{"formula": "vacant O site near the interface of SiO2 on 4H-SiC (0001) and (000-1)", "case": "1.2 Å into the amorphous SiO2 from interface 2, the C face, (000-1), of 4H-SiC against SiO2, total charge 0, reaction: Si-Si + H2O → Si-OH + H-Si", "xc": "r2SCAN+rVV10", "remark": "one path at one site in one model; not checked against measurements", "initial-state energy relative to the isolated neutral site and gas-phase H2O [eV]": -0.69, "energy of the reaction-path end point relative to the neutral site and H2O at infinite separation [eV]": -2.98}